First-principles data

A (001) film of Cu3Sn (about 10 Å thick, with indium in place of the outermost tin) was studied in DFT-PBEsol, where its mean distance to the nearest neighbour equals 2.566 Å, its height between the outermost atoms equals 8.091 Å and its distance from a replaced site to the nearest atom of the rest of the film equals 2.695 Å.

Ca2Pd2Au3 (001) in No. 12 (thickness t = 19.2 Å) was studied in DFT-HSE06, where its density of states within about 0.2 eV of the Fermi level equals 0.259 states/eV per atom.

Within DFT-r2SCAN, NaIBr2 (11-20) in No. 194 (thickness t = 4.6 Å) is found to have an ionization potential of 6.76 eV.

Within DFT-r2SCAN, Ta12Sn3Au in Fm-3 is found to have a density of 15.42 g/cm³, a mean distance to the nearest neighbour of 2.709 Å, a lattice constant a of 10.55 Å, a mean distance from Sn to its 12 nearest neighbours of 2.943 Å and a mean distance from Au to its 12 nearest neighbours of 2.962 Å.

A neutral Pd vacancy defect (Vac_{Pd}) (11-fold site) in PtPd5As in No. 123 (28-atom simulation cell, with respect to the elemental phases) was studied in rev-vdW-DF2 (remark: doubtful: it includes the strain energy of another functional's geometry), where its formation energy equals 1.12 eV.

Within DFT-HSE06, CaAgAsO4 (100) in No. 82 (thickness t = 11.1 Å) is found to have a calculated smallest direct gap of 3.524 eV.

Within DFT-HSE06, RuCo2Ni (11-20) in No. 187 (thickness t = 5.1 Å) (remark: doubtful: it includes the strain energy of another functional's geometry) is found to have a surface energy of 1.87 J/m².

Within HSE06+D3, a sheet of HfSn4SSe9 in No. 8 (1-layer) (remark: doubtful) is found to have an ionization potential of 6.44 eV.

MoPd8 in I4/mmm was studied in MEAM (force field), where its bulk modulus equals 210 GPa.

Within DFT-HSE06, TaCu3Zn2 in No. 123 is found to have a density of states within about 0.4 eV of the Fermi level of 0.322 states/eV per atom.

Cr3GaC2 in No. 194 was studied in DFT-r2SCAN, where its density of states within about 0.4 eV of the Fermi level equals 0.443 states/eV per atom, its spin polarisation near the Fermi level equals 43.30 % and its largest spin moment on one atom equals 1.883 μB.

Ag2Sn2SiGe3Te8 in No. 12 was studied in SevenNet-l3i5 (machine-learned potential), where its volume equals 27.7 Å³ per atom.